With DFT (r2SCAN), we obtain for ScCuSrSe₂S (Cmcm, #63) an effective longitudinal optical phonon frequency of 31 meV.